First-principles data

- CrKr2F10 [R-3m]: r2SCAN with spin-orbit coupling electronic band gap Eg at the r²SCAN+SOC level 1.14 eV